## α-cristobalite SiO2(101) surface with 4.9 single silanol groups/nm², reaction O-BF2* + H2O → O-BF(OH)* + HF (co-reactant's ligand exchange; following O-H* + BF3 → O-BF2* + HF; the grafted B is bonded to one O of the surface), cell area 1.63 nm²
HSE06-D3(BJ)//r2SCAN+rVV10 with a ωB97M-V cluster correction results
remark: not checked against measurements
E_ads before reaction (negative = bound): -0.91 eV
ΔE_rxn (separated reactants → separated products): 0.04 eV
net energy change for adsorption plus surface reaction, starting from separated reactants and excluding product desorption: -0.43 eV
energy cost of releasing the product molecule from the surface into the gas phase: 0.47 eV